First-principles data

We ran OFR2 on trigonal Cu3Ag5Co4 [P3m1, #156] and found that its density of states within about 0.4 eV of the Fermi level is 0.647 states/eV per atom, its spin polarisation near the Fermi level is -53.80 % and its largest spin moment on one atom is 1.829 μB.
We ran r2SCAN on orthorhombic Ag2CaSiS4 [I222, #23] and found that its volume is 21 Å³ per atom.
We ran rSCAN on Pd3Cu2Au3 [Amm2] (remark: doubtful: it includes the strain energy of another functional's geometry) and found that its energy of formation is -0.1 eV per atom.
When scandium at the strontium position (Sc_Sr) in monoclinic strontium tungstate [C2/c, #15] (1 in 4) is calculated with r2SCAN (remark: doubtful: differences from other cells or methods may come from unequal k-meshes, smearings or other settings), the largest spin moment on one atom is 0.364 μB.
We ran PBEsol on orthorhombic FeGdC2 [Amm2, #38] (remark: doubtful) and found that its density of states within about 0.2 eV of the Fermi level is 0.517 states/eV per atom, its mean Fermi velocity is 1.891 10⁵ m/s, its spin polarisation near the Fermi level is 21.73 % and its largest spin moment on one atom is 6.895 μB.
When the (11-20) surface of rhombohedral RhTi2C [R-3m, #166] (8.9 Å film) is calculated with HSE12, the density of states within about 0.2 eV of the Fermi level is 0.287 states/eV per atom.
When P substituting for N (next to 3 Nb and 3 V) in Nb3V2N5 [P-6m2] (1 in 20) is calculated with HSE12s, the density of states within about 0.4 eV of the Fermi level is 0.085 states/eV per atom.
When monoclinic lanthanum disilicate [C2/m, #12] is calculated with r2SCAN+D4, the energy of formation is -3.5 eV per atom.
When tetragonal ordered BaTe0.5Se0.5 [P4/mmm, #123] is calculated with HSE06, the calculated band gap is 1.6 eV.
When the (001) surface of cotunnite-type MnF2 [Pnma] (6.9 Å film) is calculated with r2SCAN+rVV10 (remark: not the ground state), the electron affinity is 3.4 eV.
When Cu2CdSnTe4 [I-42m] is calculated with M06-HF, the calculated gap between filled and empty levels is 5.478 eV.
When hexagonal Zr5Ge3 [P63/mcm, #193] is calculated with vdW-DF2, the density of states within about 0.4 eV of the Fermi level is 0.568 states/eV per atom.
We ran r2SCAN on orthorhombic Al6P5As [C222, #21] and found that its lattice constant a is 5.511 Å, its lattice constant b is 16.53 Å and its lattice constant c is 5.511 Å.
When a neutral vacant hafnium site (Va_Hf) (site 1 of 3) in rhombohedral Hf6C5 [R-3m, #166] (33-atom cell) is calculated with r2SCAN, the density of states within about 0.4 eV of the Fermi level is 0.318 states/eV per atom.
When the (001) surface of cubic SnNiBa [P213, #198] (3.4 Å film) is calculated with optB86b-vdW (remark: doubtful), the density of states within about 0.2 eV of the Fermi level is 1.140 states/eV per atom.
When tetragonal AlZrHf2 [P4/mmm, #123] is calculated with r2SCAN, the lattice constant a is 4.339 Å and the lattice constant c is 4.342 Å.
When monoclinic CrMn4O8 [C2/m, #12] is calculated with OFR2 (remark: not the ground state), the density of states within about 0.4 eV of the Fermi level is 0.247 states/eV per atom, the spin polarisation near the Fermi level is -32.61 % and the largest spin moment on one atom is 4.329 μB.
When monoclinic Hg3MgO2S2 [C2, #5] is calculated with r2SCAN, the mean distance from Hg to its 4 nearest neighbours is 2.426 Å and the mean distance from Mg to its 4 nearest neighbours is 2.212 Å.
When SnZr2STe4Se [Cm] is calculated with HSE06, the calculated band gap is 0.0 eV.
When tetragonal Al2CuCo2IrMn2 [P-4m2, #115] is calculated with r2SCAN, the lattice constant a is 4.154 Å, the lattice constant c is 5.880 Å, the density is 8.794 g/cm³, the mean distance to the nearest neighbour is 2.535 Å and the mean distance from Cu to its 8 nearest neighbours is 2.541 Å.
When monoclinic PdBa6N [C2/m, #12] is calculated with PBEsol, the bulk modulus is 14 GPa.
We ran r2SCAN on a neutral vacant zinc site (Va_Zn) (site 1 of 3) in rhombohedral Zn3Hg2S3Se2 [R3m, #160] (40-atom cell) and found that its calculated widest gap near the Fermi level is 0.691 eV and its calculated gap between filled and empty levels is 0.000 eV.
We ran OFR2 on tetragonal BiIn3Ba [I4mm, #107] (remark: doubtful: it includes the strain energy of another functional's geometry) and found that its energy of formation is -0.4 eV per atom.
When the (10-11) surface of hexagonal Co6TiSi6 [P6/mmm, #191] (7.3 Å film) is calculated with PBEsol, the calculated band gap is 0.0 eV.